| compound | symmetry | case | functional | remark | result |
|---|---|---|---|---|---|
| AlCrCl6 | C2 | - | r²SCAN+U | the magnetic order is undecided | maximum local magnetic moment 2.74 μ_B; μ0M 0.19 T; energy change from FM to the most stable non-FM ordering 0.0 meV per magnetic atom |
| tetragonal V₂CoK₂O₇ | P-42₁m, no. 113 | - | r²SCAN+U | without scattering by spins | r2SCAN+U phonon thermal conductivity in the a direction at 300 K from Boltzmann transport theory 1.28 W/(m K); b-axis κL at 300 K from the phonon BTE with r2SCAN+U 1.28 W/(m K); κL along c at 300 K (r2SCAN+U, phonon BTE) 0.60 W/(m K); maximum directional κL at 300 K from the r2SCAN+U phonon Boltzmann transport equation 1.28 W/(m K); average κL at 300 K without isotope scattering (r2SCAN+U, phonon BTE) 1.06 W/(m K) |
| Cs2SrP2O7 | C2/c | - | r²SCAN+rVV10 | - | D_calc 4.29 g/cm³; decomposition energy (negative if stable) -24 meV per atom; crystal binding energy relative to isolated atoms 5.32 eV per atom |
| monoclinic Ti₂CuO₅ | C2/c, no. 15 | - | r²SCAN+U | without scattering by spins | r2SCAN+U phonon thermal conductivity in the a direction at 300 K from Boltzmann transport theory 5.07 W/(m K); b-axis κL at 300 K from the phonon BTE with r2SCAN+U 4.85 W/(m K); κL along c at 300 K (r2SCAN+U, phonon BTE) 6.71 W/(m K); maximum directional κL at 300 K from the r2SCAN+U phonon Boltzmann transport equation 6.72 W/(m K); average κL at 300 K without isotope scattering (r2SCAN+U, phonon BTE) 5.46 W/(m K) |
| Li2CoF4 | Imma | - | Boltzmann equation in r²SCAN+U | without scattering by spins | lattice thermal conductivity anisotropy κ_max/κ_min at 300 K (r2SCAN+U, BTE) 1.50; minimum over directions of the lattice thermal conductivity κl at 300 K from Boltzmann transport using r2SCAN with a Hubbard U correction 4.16 W/(m K); mean phonon thermal conductivity κph at 300 K calculated using r2SCAN with a Hubbard U correction 4.90 W/(m K) |
| tetragonal Sn₂CdMgP₄ | I-4, no. 82 | temperature: 300, mass of: Cd, mass: 300.0 | Boltzmann equation in r²SCAN+rVV10, with Cd's mass set to 300 | - | off-diagonal share of the phonon thermal conductivity at 300 K from r2SCAN Boltzmann transport with one atomic species assigned a different mass 0.52 %; Γ_4ph/Γ_total of heat-carrying phonons at 300 K (r2SCAN, BTE, mass of one element changed) 11.7 %; phonon mean free path at 50% cumulative lattice thermal conductivity at 300 K (BTE, r2SCAN, one element's mass changed) 354.3 nm; r2SCAN phonon thermal conductivity in the a direction at 300 K from Boltzmann transport theory with one element's mass artificially altered 9.27 W/(m K); b-axis lattice thermal conductivity at 300 K (BTE, r2SCAN) with the atomic mass of one element changed 9.27 W/(m K); κph ∥ c (300 K, phonon BTE, DFT-r2SCAN, modified mass for one element) 7.73 W/(m K) |
| Ag6Cd | R-3 | (35-81) surface | r²SCAN | - | E_vac − EF 4.2 eV |
| Ruddlesden–Popper Ti₂Sr₃O₇ | - | - | r²SCAN+U | - | G 93 GPa; E-modulus 232 GPa |
| tetragonal Cu₃SiO₄ | I-42m, no. 121 | - | r²SCAN+U | - | maximum local magnetic moment 0.55 μ_B; μ0M 0.00 T; energy change from FM to the most stable non-FM ordering -4 meV per magnetic atom |
| Cd5SeS4 | R3m | - | r²SCAN+rVV10 | - | calculated VBM–CBM gap 1.2 eV |
| orthorhombic PdRhB (011) surface | Fdd2, no. 43 | - | r²SCAN | - | surface energy 2.0 J/m^2 |
| trigonal SnGa₃Ba₂ | P3m1, no. 156 | - | r²SCAN | - | B0 41 GPa |